trigonal B₈P₇N [P3m1, No. 156] by PET-OMAD-S (machine-learned potential) => longitudinal sound velocity vl (polycrystalline) 11.16 km s⁻¹, polycrystalline transverse sound velocity 7.058 km s⁻¹, Debye temperature from elastic constants 1047 K
BaCu2S2 [I4/mmm], -1.5% biaxial strain in the (001) plane by PBE0 => computed Eg^dir 2.029 eV [expt.: unstrained BaCu2S2 (α, Pnma): band gap = 2.3 eV]